1. rhombohedral ZrOHI (R-3m), at 4 GPa: PET-OMAD-S+D3(BJ) (machine-learned potential) lowest optical phonon frequency at Γ (imaginary shown as negative) 64.35 cm-1
2. monoclinic Sn2PbSi (C2): PET-MAD-S 1.6 (machine-learned potential) lowest optical phonon frequency at Γ (imaginary shown as negative) 34.85 cm-1
3. orthorhombic ordered CdS0.75Se0.25 (Pmm2): r²SCAN lowest optical phonon frequency at Γ (imaginary shown as negative) 41.07 cm-1, mean electronic dielectric constant ε_∞ 5.758
4. monoclinic Ga2AlInAs3Sb (Cm), +2% biaxial strain in the (100) plane: r²SCAN lowest optical phonon frequency at Γ (imaginary shown as negative) 68.84 cm-1